Computed values

Crystal; Symmetry; Case; Theory; Remark; Result
Pt; Fm3̄m, #225; free-standing [110] NW (diameter 1.72 nm), 43 atoms in one repeat length; RPBE on rescaled PBEsol geometries; this method missed its lab check on elements' work functions; work function Φ 5.39 eV
I adlayer on the Si-terminated C54 TiSi₂(111) surface; -; A = 1.36 nm²; rev-vdW-DF2; -; "work function at an adsorbate density of 4.4 nm⁻² 4.78 eV; average net Bader charge on each adsorbate at 4.4 nm^-2 -0.38 e; work function at an adsorbate density of 5.1 nm⁻² 4.95 eV; average net Bader charge on each adsorbate at 5.1 nm^-2 -0.37 e; work function at an adsorbate density of 5.9 nm⁻² 4.99 eV; average net Bader charge on each adsorbate at 5.9 nm^-2 -0.37 e"
titanium nitride TiN; Fm3̄m, #225; unsupported 1.91-nm-thick nanosheet with (100) faces, made, number of atomic layers N = 9; r2SCAN; this method missed its lab check on elements' work functions; work function Φ 2.82 eV
nickel silicide NiSi; Pnma, #62; unsupported 1.84-nm-thick nanosheet with (010) faces, made, 11 layers of atoms, upper face decorated with ordered hydrogen adatoms at an areal density of 3.5 nm⁻²; r2SCAN; this method missed its lab check on elements' work functions; work function Φ averaged over both faces 4.80 eV
one Fe atom on suspended single-layer 1H-TaS₂ with two vertically aligned S vacancies, one per face; -; landing site, 46 atoms in the sheet supercell; rev-vdW-DF2; -; φ on the metal-atom side 5.83 eV
coherently strained Zn film on bare TaC(100); -; 1 ML; r2SCAN+rVV10; -; "Φ 4.59 eV; nearest-neighbor distance from the first layer to substrate C 2.12 Å; average Bader charge of the first-layer atoms 0.11 e; top-layer spin magnetic moment per atom (Hirshfeld, absolute value) 0.00 Bohr magnetons"
Ru; P63/mmc; free-standing 0.64 nm diameter [0001] nanowire, 10 atoms per repeat; PBEsol on rescaled r2SCAN geometries; this method missed its lab check on elements' work functions; work function Φ 4.52 eV
O/Al(110) with 6.7 O atoms nm⁻² adsorbed on the originally clean surface; -; cell area 0.90 nm²; rev-vdW-DF2//r2SCAN+rVV10; "a rebuilt layer, which a real surface needn't reach; r2SCAN+rVV10 missed its lab check on level shifts"; "Φ 4.67 eV; change in surface work function compared with the surface before modification 0.41 eV"
tungsten carbide WC; P6̄m2, #187; free-standing [21̄1̄0] NW (diameter 0.6 nm), 8-atom W₄C₄ repeat unit; RPBE on rescaled r2SCAN geometries; this method missed its lab check on elements' work functions; work function Φ 4.59 eV
N,N'-dimethylacetamidinate on CoAl(110) with mixed Al–Co termination; -; 0.91 nm² cell, Me-amd: N,N'-dimethylacetamidinate; rev-vdW-DF2; -; "work function at an adsorbate density of 4.4 nm⁻² 1.92 eV; average net Bader charge on each adsorbate at 4.4 nm^-2 -0.88 e"
Na adatom on free-standing graphene with a H-passivated six-atom pore (one ring missing), one H on each of the 6 rim atoms; -; landing site, 72 atoms in the sheet supercell; r2SCAN+rVV10; -; φ on the metal-atom side 2.69 eV
CN adlayer on the Ni-terminated δ-Ni₂Si(100) surface (lattice parameters b < a < c); -; A = 1.05 nm²; rev-vdW-DF2; -; "work function at an adsorbate density of 3.8 nm⁻² 6.33 eV; average net Bader charge on each adsorbate at 3.8 nm^-2 -0.64 e; work function at an adsorbate density of 4.8 nm⁻² 6.52 eV; average net Bader charge on each adsorbate at 4.8 nm^-2 -0.62 e; work function at an adsorbate density of 5.7 nm⁻² 6.59 eV; average net Bader charge on each adsorbate at 5.7 nm^-2 -0.66 e"
Rh; Fm3̄m, #225; unsupported 0.66-nm-thick nanosheet with (111) faces, made, 3 layers of atoms, upper face decorated with ordered hydrogen adatoms at an areal density of 8 nm⁻²; RPBE on rescaled r2SCAN geometries; this method missed its lab check on elements' work functions; work function Φ averaged over both faces 4.93 eV
AlCl adsorbed on Mo(321); -; A = 1.11 nm²; rev-vdW-DF2; -; "work function at an adsorbate density of 0.9 nm⁻² 4.39 eV; average net Bader charge on each adsorbate at 0.9 nm^-2 0.06 e; work function at an adsorbate density of 1.8 nm⁻² 4.33 eV; average net Bader charge on each adsorbate at 1.8 nm^-2 0.05 e; work function at an adsorbate density of 2.7 nm⁻² 4.28 eV; average net Bader charge on each adsorbate at 2.7 nm^-2 0.04 e"
Cl/Pd(110) with 18.7 Cl atoms nm⁻² adsorbed on the originally clean surface; -; cell area 0.86 nm²; RPBE//r2SCAN+rVV10; "a rebuilt layer, which a real surface needn't reach; its electronic state is in doubt; r2SCAN+rVV10 missed its lab check on level shifts; r2SCAN+rVV10's magnetism here may be an artefact"; "Φ 5.66 eV; change in surface work function compared with the surface before modification 1.11 eV"
molybdenum silicide Mo₃Si; Pm3̄n, #223; unsupported 0.78-nm-thick nanosheet with (110) faces, made, 9-atomic-layer slab with two Si-terminated surfaces; RPBE on rescaled r2SCAN geometries; this method missed its lab check on elements' work functions; work function Φ 4.43 eV
molybdenum phosphide MoP; P6̄m2, #187; unsupported 0.84-nm-thick nanosheet with (101̄0) faces, made, non-symmetric slab, 6 layers of atoms, phosphorus-terminated upper face decorated with ordered chlorine adatoms at an areal density of 9.7 nm⁻²; PBEsol on rescaled r2SCAN geometries; this method missed its lab check on elements' work functions; work function Φ averaged over both faces 4.61 eV
Ir-Al compound IrAl; Pm3̄m, #221; unsupported 1.06-nm-thick nanosheet with (110) faces, made, number of atomic layers N = 5; RPBE on rescaled r2SCAN geometries; this method missed its lab check on elements' work functions; work function Φ 4.91 eV
Cl/Cu(110) with 5.6 Cl atoms nm⁻² adsorbed on the originally clean surface; -; cell area 0.72 nm²; r2SCAN+rVV10; this method missed its lab check on level shifts; "Φ 5.99 eV; change in surface work function compared with the surface before modification 1.45 eV"
zirconium nitride ZrN; Fm3̄m, #225; unsupported 0.49-nm-thick nanosheet with (110) faces, made, number of atomic layers N = 3; RPBE on rescaled r2SCAN geometries; this method missed its lab check on elements' work functions; work function Φ 3.23 eV
adlayer of iPr-amd on Al-terminated θ-CuAl2(001); -; 1.83 nm² cell, iPr-amd: N,N'-diisopropylacetamidinate; rev-vdW-DF2; -; "work function at an adsorbate density of 0.5 nm⁻² 3.40 eV; average net Bader charge on each adsorbate at 0.5 nm^-2 -1.01 e; work function at an adsorbate density of 1.1 nm⁻² 2.96 eV; average net Bader charge on each adsorbate at 1.1 nm^-2 -1.03 e; work function at an adsorbate density of 1.6 nm⁻² 2.64 eV; average net Bader charge on each adsorbate at 1.6 nm^-2 -1.04 e"
adsorbed CH₃O on the Hf/N-terminated (100) surface of HfN; -; A = 1.03 nm²; rev-vdW-DF2; "lies above a mixture of thinner and denser layers in rev-vdW-DF2; the program warned about an electronic state"; "work function at an adsorbate density of 2.9 nm⁻² 3.10 eV; average net Bader charge on each adsorbate at 2.9 nm^-2 -0.65 e; work function at an adsorbate density of 3.9 nm⁻² 2.99 eV; average net Bader charge on each adsorbate at 3.9 nm^-2 -0.63 e; work function at an adsorbate density of 5.8 nm⁻² 3.05 eV; average net Bader charge on each adsorbate at 5.8 nm^-2 -0.62 e"
adsorbed CN on the Al/Sc-terminated (111) surface of Al₃Sc; -; A = 1.16 nm²; rev-vdW-DF2; lies above a mixture of thinner and denser layers in rev-vdW-DF2; work function at an adsorbate density of 3.4 nm⁻² 4.96 eV
isolated Co atom on suspended defect-free graphene, strained 2% biaxially in tension; -; landing site, 72 atoms in the sheet supercell; r2SCAN+rVV10; -; φ on the metal-atom side 4.13 eV
adsorbed OH on the Si/Ti-terminated (0001) surface of Ti₅Si₃; -; A = 1.44 nm²; rev-vdW-DF2; the surface itself rearranges; "work function at an adsorbate density of 8.3 nm⁻² 3.74 eV; average net Bader charge on each adsorbate at 8.3 nm^-2 -0.72 e; work function at an adsorbate density of 12.5 nm⁻² 4.49 eV; average net Bader charge on each adsorbate at 12.5 nm^-2 -0.71 e"
CO(ads) layer on hex-MoSi₂(101̄1) (Si-term.); -; A = 1.07 nm²; rev-vdW-DF2; "the surface itself rearranges; at best metastable in rev-vdW-DF2"; "work function at an adsorbate density of 13.1 nm⁻² 6.41 eV; average net Bader charge on each adsorbate at 13.1 nm^-2 -0.70 e"
TaN; P-6m2; free-standing 0.57 nm diameter [10-10] nanowire, 12 atoms per repeat, as Ta6N6; RPBE on rescaled r2SCAN geometries; "this method missed its lab check on elements' work functions; counted from a Fermi level inside its gap; run without spin, though it may be magnetic"; work function Φ 3.55 eV
Au lattice-matched in-plane to an W(100) substrate; -; 2 atomic layers; r2SCAN+rVV10; the slab's magnetism may be an artefact; "Φ 4.81 eV; nearest-neighbor distance from the first layer to substrate W 2.84 Å; average Bader charge of the first-layer atoms -0.41 e; top-layer spin magnetic moment per atom (Hirshfeld, absolute value) 0.00 Bohr magnetons; d-band centre of the outermost atomic layer, referenced to the Fermi energy -3.63 eV"
W; Im3̄m, #229; unsupported 2.24-nm-thick nanosheet with (110) faces, made, number of atomic layers N = 10; PBEsol on rescaled r2SCAN geometries; this method missed its lab check on elements' work functions; work function Φ 4.89 eV
CN adsorbed on Ni(111); -; A = 0.85 nm²; rev-vdW-DF2; "the surface itself rearranges; at best metastable in rev-vdW-DF2"; "work function at an adsorbate density of 10.6 nm⁻² 8.25 eV; average net Bader charge on each adsorbate at 10.6 nm^-2 -0.50 e"
isolated Pt atom on suspended defect-free graphene, strained 2% biaxially in tension; -; landing site, 72 atoms in the sheet supercell; r2SCAN+rVV10; -; φ on the metal-atom side 4.28 eV
pseudomorphic Ir on Hf(0001); -; 1 monolayer; r2SCAN+rVV10; the slab's magnetism may be an artefact; "Φ 4.36 eV; nearest-neighbor distance from the first layer to substrate Hf 2.58 Å; top-layer spin magnetic moment per atom (Hirshfeld, absolute value) 0.10 Bohr magnetons; d-band centre of the outermost atomic layer, referenced to the Fermi energy -1.64 eV"